Relaxed structures from a DFT study of Al on In's site near the interface of amorphous Al2O3 on amorphous In3GaZn2O8

They can include metastable forms and reference structures, such as a clean host or a free molecule. Learned potentials proposed many of the starting structures, and made any amorphous part.

A periodic cell (Al105Ga20In59O316Zn40, charge +1, net moment 1 μB), relaxed in HSE06:
540
Lattice="11 11 0 -11 11 0 0 0 26.1985" pbc="T T T"
O 7.539 9.457 0.236
O 0.33 10.071 0.214
O 0.322 21.045 0.205
O -3.462 9.472 0.255
In -2.75 3.519 0.388
In -2.75 14.525 0.389
O -5.465 7.184 0.618
O 5.534 7.181 0.605
In 2.588 3.753 0.655
In 2.585 14.748 0.659
Zn -4.083 11.232 0.792
Zn 6.913 11.212 0.783
Zn -7.403 11.335 0.764
Zn 3.587 11.335 0.76
O -1.75 5.16 1.032
Ga -5.254 5.301 1.048
O -1.751 16.164 1.029
Ga -5.255 16.301 1.034
In 3.468 7.472 1.09
O 1.316 7.719 1.134
In -1.612 9.106 1.077
O -5.002 14.199 1.136
O 5.989 14.194 1.128
In 3.468 18.457 1.1
O 1.313 18.702 1.141
In -1.618 20.071 1.064
O 3.874 5.224 1.413
In 0.101 6.021 1.404
O 3.874 16.216 1.428
In 0.109 16.997 1.418
Zn 0.068 2.42 1.603
Zn 0.061 13.413 1.616
O -1.802 2.249 1.698
O -7.726 9.666 1.744
O 3.269 9.674 1.747
O -1.812 13.262 1.709
Zn -9.665 9.688 1.948
O -7.685 13.03 1.918
O 3.294 13.025 1.926
Zn 1.332 9.717 1.959
O 1.068 3.961 2.278
O 1.055 14.976 2.283
O -1.524 7.496 2.393
O -5.129 11.131 2.438
O 5.852 11.12 2.42
O -1.529 18.48 2.404
O -2.125 10.494 2.6
O 8.866 10.479 2.572
O -10.116 11.786 2.554
O 0.861 11.8 2.59
Zn -2.525 5.732 2.722
O -4.462 16.663 2.744
Zn -2.52 16.712 2.729
O -4.466 5.667 2.757
In -5.633 13.135 2.772
In 5.362 13.121 2.752
O 3.916 7.268 3.148
O -7.081 7.261 3.162
Zn 4.122 5.173 3.408
Zn 4.121 16.154 3.435
Zn -2.117 2.706 3.527
Ga -0.663 11.084 3.533
Ga 10.345 11.087 3.46
Ga -8.641 12.529 3.47
Ga 2.346 12.535 3.494
Zn -2.11 13.71 3.541
O 0.579 6.496 3.6
In -6.735 9.44 3.572
In 4.262 9.436 3.581
O 0.578 17.494 3.625
O 0.255 20.437 3.646
O 0.274 9.442 3.658
O -3.833 12.971 3.948
O 7.169 12.956 3.926
O -1.552 4.486 4.019
O -1.549 15.492 4.043
Ga -0.779 7.734 4.101
In 7.264 10.698 4.124
Ga -0.789 18.729 4.109
O -4.869 8.945 4.227
O 6.144 8.928 4.176
In -3.726 10.703 4.15
O -6.272 14.508 4.192
O 4.724 14.475 4.178
In 0.654 4.433 4.31
Zn 2.318 7.097 4.292
O -7.463 11.339 4.292
O 3.481 11.309 4.311
In 0.652 15.43 4.329
Zn 2.322 18.083 4.302
O -0.96 1.455 4.592
In -4.569 6.906 4.576
In 6.434 6.9 4.555
O -0.965 12.483 4.637
O 2.669 5.262 4.828
O 1.782 2.562 4.886
O 1.766 13.566 4.918
O 2.675 16.247 4.865
O -2.453 7.142 4.979
O -2.458 18.138 4.999
O -8.089 8.702 5.229
O 2.95 8.675 5.257
Zn 1.199 9.486 5.421
Zn 1.157 20.491 5.42
O -2.154 10.188 5.595
O 8.762 10.176 5.639
In -4.668 13.898 5.614
In 6.29 13.866 5.588
O -4.144 4.986 5.67
O -4.126 15.995 5.665
O -0.151 8.094 5.889
O 6.299 11.489 5.932
O -0.188 19.102 5.906
In -2.043 4.983 6.04
Zn -6.62 11.501 6.022
O -4.595 11.519 6.012
Zn 4.289 11.471 6.06
In -2.034 15.98 6.082
In 3.149 3.85 6.174
O 0.099 4.875 6.28
O -5.845 6.921 6.253
O 5.22 6.956 6.268
In 3.09 14.851 6.265
O 0.108 15.87 6.31
Zn 1.176 1.587 6.534
In -1.867 12.064 6.505
In 9.189 12.05 6.471
Zn 1.145 12.572 6.56
O -6.452 13.374 6.61
O 4.507 13.357 6.629
O -2.92 2.918 6.731
In -2.105 8.418 6.804
O -2.892 13.968 6.787
In -2.141 19.386 6.812
O 1.227 10.641 6.928
O -9.943 10.658 6.911
Zn 0.373 6.582 7.069
In -7.134 8.247 7.076
In 3.896 8.219 7.13
Zn 0.35 17.585 7.094
Zn -5.175 5.432 7.283
Zn -5.091 16.487 7.307
O -0.409 2.139 7.423
O -0.419 13.062 7.502
O -1.681 6.432 7.62
O 4.391 10.235 7.641
O -6.64 10.276 7.571
O 2.147 2.828 7.75
O -1.683 17.432 7.683
O 2.124 13.77 7.818
O 1.789 7.742 7.908
O -3.825 8.773 7.906
In 6.485 10.753 7.891
O 1.729 18.784 7.883
O 4.186 4.707 8.021
O 7.208 8.778 8.007
In -4.532 10.789 8.018
O 4.155 15.658 8.065
Ga 0.967 9.466 8.287
Ga 0.853 20.471 8.278
O -2.625 11.575 8.45
O 8.371 11.572 8.393
In 4.007 13.419 8.716
In -6.965 13.533 8.68
O -0.79 9.139 8.805
In 7.742 13.756 8.809
O -4.206 4.78 8.901
In -3.201 13.827 8.888
O -4.161 15.888 8.937
O -0.867 20.176 8.946
O 5.961 12.596 8.964
O -5.015 12.738 8.98
In 0.375 3.033 9.062
O -6.653 7.989 9.136
In 0.347 13.997 9.148
Zn -2.431 5.638 9.21
O 4.47 7.925 9.186
Zn -2.329 16.631 9.347
O -1.581 3.901 9.658
In -4.508 8.055 9.711
In 6.608 8.053 9.839
O -9.181 9.651 9.848
In -7.06 10.056 9.77
O -1.556 14.863 9.772
Zn 2.205 18.528 9.822
Zn 2.15 7.499 9.879
O 1.897 9.567 9.908
In 4.075 9.949 9.938
O -7.668 12.021 9.899
In 4.683 5.318 9.955
O 3.408 11.888 9.98
In 4.722 16.171 10.017
O -0.06 1.301 10.231
O -4.937 10.06 10.209
In 9.301 11.117 10.186
In -1.709 11.151 10.244
O -0.014 12.237 10.295
O 1.719 3.859 10.4
O -2.58 7.227 10.388
Ga -0.934 8.087 10.356
O 1.749 14.816 10.436
Ga -0.903 19.121 10.543
O 6.157 9.973 10.559
Zn -9.404 11.497 10.619
O -2.524 18.185 10.622
O 0.396 6.893 10.672
Zn 1.648 11.434 10.663
O 4.559 14.212 10.717
O -6.457 14.349 10.694
O 0.472 17.964 10.689
Zn 5.932 12.551 10.948
O -3.021 12.745 10.938
O 7.99 12.76 10.863
Zn -5.076 12.817 10.969
O 3.143 17.309 11.004
O 3.119 6.347 11.079
O -5.074 6.497 11.054
O 5.907 6.496 11.125
O -1.207 9.545 11.541
Ga 2.931 2.955 11.563
Ga 2.927 13.932 11.625
O -1.213 20.619 11.647
In -1.943 3.28 11.697
In 1.295 5.361 11.884
O -7.246 9.436 11.915
In 1.328 16.393 11.873
O 3.926 9.402 12.123
In -1.867 14.014 12.055
Zn -3.284 6.646 12.211
In -6.552 7.4 12.271
Zn -5.328 10.191 12.292
O -8.818 12.422 12.257
O 2.148 12.408 12.305
In 4.496 7.335 12.422
Zn -3.416 17.464 12.361
O -0.195 3.724 12.527
O -0.205 15.017 12.516
O -3.071 4.745 12.643
O -5.588 12.026 12.603
Zn 5.824 10.075 12.737
O 5.574 12.019 12.729
O -4.767 8.426 12.781
O -3.173 15.584 12.77
O 2.784 4.203 12.894
O 2.914 15.262 12.874
O 6.439 7.997 13.167
Ga -1.07 9.035 13.338
O -0.936 12.415 13.341
O -0.692 0.833 13.385
Ga -0.6 20.935 13.4
Ga 1.024 1.502 13.629
O -2.32 7.69 13.567
Ga 0.886 12.476 13.616
O 0.632 8.427 13.743
In 2.525 9.432 13.668
In -8.335 9.472 13.683
O 0.673 19.613 13.776
O 0.672 5.709 13.928
O 0.773 16.819 13.94
O 3.326 7.457 14.041
O 3.451 18.527 14.014
Al -0.107 4.19 14.208
Ga 6.023 13.003 14.162
O -5.549 14.493 14.182
O 5.744 14.819 14.234
Al 0.016 15.273 14.238
Al -3.435 4.244 14.305
Ga -5.088 12.605 14.259
O 7.865 13.406 14.324
Al -3.862 15.014 14.284
O -3.328 13.311 14.41
Zn 3.893 15.402 14.435
O -2.605 18.142 14.393
Zn 3.743 4.269 14.481
O 1.426 10.968 14.537
In -3.899 8.641 14.649
O -9.4 11.014 14.564
O 6.427 10.086 14.718
O 1.035 13.925 14.74
O 0.886 2.872 14.813
O -4.624 10.613 14.768
Al 0.703 7.105 14.928
Al 6.989 8.378 14.862
O -1.567 9.984 14.866
O 9.376 9.959 14.916
Al 0.721 18.22 14.93
O -1.6 4.488 15.092
In -1.815 12.117 15.266
In 9.193 12.084 15.29
O -1.379 15.422 15.298
O -3.729 5.703 15.38
O -3.886 16.301 15.508
O 3.072 9.341 15.734
O -7.863 9.362 15.772
Al -2.151 16.964 15.829
O 4.007 5.723 15.933
O -0.813 7.278 15.879
Al -7.343 7.615 15.873
Al 3.594 7.579 15.867
O 5.667 7.606 15.927
O 5.349 12.487 15.859
O 4.077 16.772 15.915
O -0.816 18.29 15.865
Al -2.055 6.005 15.991
O -5.364 7.693 15.972
O -5.742 12.523 16.073
O 1.872 6.83 16.186
Al 6.189 10.937 16.241
O 1.927 17.876 16.159
O 2.977 3.497 16.326
Al -1.239 8.989 16.334
Al -9.11 10.506 16.298
Al 1.848 10.519 16.258
O 3.102 14.519 16.26
Al -1.291 19.956 16.33
Al -5.221 5.862 16.417
Al 5.684 5.792 16.5
Al -4.792 11.076 16.465
Al 1.279 13.647 16.521
Al 1.204 2.633 16.605
O -2.929 8.491 16.646
O 7.966 8.535 16.567
O -0.631 2.074 16.745
Al 2.333 5.176 16.732
O -0.546 13.092 16.688
Al 2.419 16.202 16.697
O 7.814 11.422 16.781
O 0.305 9.733 16.924
O -3.09 11.4 16.863
O -8.974 12.126 16.923
O 2.113 12.138 16.853
Al 4.616 13.807 16.913
O 0.299 20.717 16.904
O 0.612 4.332 17.035
Al -6.484 13.833 17.03
O 0.749 15.345 17.011
Al -1.19 14.72 17.194
O 5.765 15.16 17.201
Al -1.234 3.616 17.42
O 5.486 9.806 17.397
O -5.362 15.163 17.389
Al 6.51 8.244 17.532
Al -4.462 8.258 17.527
O -5.483 9.818 17.459
O -2.129 16.278 17.534
O -2.121 5.191 17.566
O -2.93 13.94 17.727
O 8.041 13.901 17.844
O -7.156 7.734 17.878
O 3.826 7.731 17.851
O -4.391 6.402 17.991
O -4.427 17.42 17.993
Al -3.742 4.471 18.135
Al -3.717 15.482 18.079
O -8.411 10.25 18.221
O 2.59 10.258 18.207
Al 4.07 9.39 18.34
Al 7.897 12.239 18.345
Al -6.925 9.385 18.354
Al -3.061 12.324 18.362
O 4.251 12.998 18.413
O 2.506 5.313 18.473
O -6.868 13.017 18.516
O 2.571 16.32 18.45
Al 0.83 9.643 18.665
Al 2.566 12.14 18.688
Al 0.819 20.634 18.65
O 1.393 2.601 18.778
Al -8.501 12.119 18.758
O 1.465 13.594 18.753
Al 2.682 6.97 18.97
Al 1.1 15.397 19.035
Al 2.687 17.973 18.967
Al 1.074 4.394 19.131
O -4.539 11.682 19.134
O -0.767 14.553 19.072
O -0.813 3.526 19.208
O 1.311 8.024 19.166
O 6.473 11.603 19.174
O 1.316 19.029 19.16
O -0.868 20.121 19.24
O -4.191 8.543 19.275
O 6.812 8.543 19.27
O -0.862 9.132 19.26
O 9.317 11.898 19.356
O -1.671 11.958 19.383
O 0.059 16.795 19.43
Al -0.141 1.872 19.538
O 0.019 5.788 19.47
O -10.212 11.234 19.536
O 0.78 11.24 19.523
Al -0.107 12.908 19.465
Al -3.807 6.822 19.727
Al -3.793 17.803 19.712
O -3.518 4.775 19.889
Al -0.36 7.479 19.919
O -3.509 15.768 19.851
Al -1.558 16.064 19.881
Al -0.349 18.465 19.897
Al -1.588 5.078 19.972
Al -5.954 12.574 19.992
Al 5.08 12.558 19.958
O -2.078 17.833 20.024
O -2.095 6.843 20.052
O -6.49 9.388 20.141
O 4.509 9.379 20.13
Al -1.536 10.41 20.243
Al -4.644 10.026 20.278
Al 6.362 10.008 20.294
Al 9.46 10.369 20.254
O 3.352 11.911 20.376
O -7.71 11.901 20.458
O 3.417 6.797 20.555
O 3.411 17.814 20.563
O 1.816 4.33 20.914
O -5.093 6.416 20.897
O 5.917 6.415 20.889
O 1.825 15.34 20.886
O -3.049 10.258 21.043
O -5.109 13.863 20.982
O 5.895 13.862 20.963
O 7.957 10.233 21.068
O 0.44 12.942 21.22
O 0.433 1.922 21.265
Al -6.192 7.8 21.305
Al 4.809 7.792 21.299
Al -4.874 15.658 21.315
Al 6.105 15.662 21.341
Al -10.043 11.208 21.448
Al 0.931 11.23 21.423
O -5.451 11.397 21.366
O 5.551 11.395 21.383
O -8.947 9.824 21.544
O 2.056 9.864 21.536
Al -7.233 10.49 21.491
Al 3.774 10.515 21.465
O -1.187 4.664 21.644
O 0.126 7.47 21.629
O -1.173 15.651 21.58
Al 2.921 16.518 21.641
O 0.127 18.459 21.612
Al 2.921 5.52 21.658
O -0.607 10.443 21.716
O 10.406 10.427 21.715
O -4.853 8.831 21.959
O 6.138 8.828 21.963
Al 1.346 3.114 22.101
Al 1.347 14.126 22.066
O 4.333 4.595 22.224
O 4.336 15.595 22.22
Al -4.503 12.703 22.308
Al 6.485 12.709 22.299
Al 1.672 8.189 22.388
Al 1.674 19.167 22.383
Al 0.08 5.788 22.529
Al 0.08 16.774 22.479
O -7.397 8.297 22.59
O 3.591 8.294 22.576
Al -3.464 9.618 22.633
Al 7.53 9.6 22.652
O -2.847 13.321 22.688
O 8.143 13.313 22.694
O -3.847 4.869 22.845
O 1.853 6.332 22.802
O -3.837 15.87 22.825
O 1.853 17.32 22.793
Al -2.204 4.119 22.988
O -8.272 13.435 23.029
O 2.729 13.436 23.003
Al -2.18 15.142 22.956
O 0.608 4.07 23.337
O -7.042 10.936 23.289
O 3.951 10.938 23.276
O 0.601 15.061 23.316
Al -0.572 10.034 23.411
O -10.006 11.424 23.421
O 0.977 11.449 23.413
Al -0.57 21.009 23.41
O -2.048 8.936 23.452
O -4.006 11.108 23.543
Al -6.88 14.409 23.519
Al 4.113 14.409 23.517
O -2.047 19.916 23.454
O 7.006 11.102 23.561
O -5.44 13.393 23.69
O 5.556 13.393 23.686
O -1.236 16.896 23.713
O -1.22 5.921 23.762
O 0.717 8.841 23.858
Al -8.378 11.867 23.877
Al 2.612 11.871 23.858
O 0.713 19.814 23.855
O -6.028 6.454 24.096
O 4.976 6.462 24.081
Al -4.481 5.784 24.244
Al -6.896 7.919 24.218
Al 4.101 7.922 24.205
Al -4.483 16.772 24.223
Al -5.611 10.817 24.334
Al 5.379 10.817 24.325
Al 8.514 12.504 24.251
Al -2.454 12.554 24.256
Al -1.793 7.417 24.401
Al -1.789 18.388 24.387
O 9.808 11.323 24.55
O -1.677 3.371 24.605
O -1.192 11.339 24.56
O -1.669 14.375 24.594
O -3.485 7.147 24.83
O -5.659 9.117 24.819
O 5.344 9.115 24.802
O -3.482 18.129 24.82
Al 0.06 3.825 24.967
Al 0.07 14.825 24.955
O 2.78 8.057 25.344
O -7.006 14.39 25.305
O 3.99 14.387 25.301
Al 0.505 0.583 25.351
Al 0.507 11.598 25.351
O 2.778 19.041 25.353
O -8.677 11.591 25.548
O 2.324 11.602 25.533
O -4.412 4.649 25.599
Al 0.98 8.423 25.618
O -3.555 12.801 25.639
O 7.437 12.792 25.643
Al -5.329 13.584 25.587
Al 5.663 13.574 25.586
O -4.422 15.637 25.581
Al 0.978 19.397 25.614
O 0.434 2.302 25.845
O -0.778 7.795 25.786
Al -4.496 8.226 25.818
Al 6.503 8.214 25.798
O -5.826 11.763 25.828
O 5.165 11.758 25.821
O -0.776 18.757 25.776
O 0.435 13.312 25.856
O 1.007 4.915 25.983
O 1.014 15.915 25.975
